DFT results

compound & space group & method & absolute value of the nuclear quadrupole coupling constant of germanium [MHz] & highest pure quadrupole resonance frequency of germanium [MHz] \\
\hline
orthorhombic Ca3Ga2Ge2 & Immm & r2SCAN & 18.7 & 3.06 \\